DFT-PBEsol gives Na2MgSnTe4 [P2/m] a density of states within about 0.2 eV of the Fermi level of 0.362 states/eV per atom, a shear modulus (Hill average) of 14.62 GPa, a Young's modulus (Hill average) of 37.98 GPa, a Poisson's ratio (Hill average) of 0.299, a longitudinal speed of sound in a polycrystal of 3.193 km/s and a transverse speed of sound in a polycrystal of 1.710 km/s.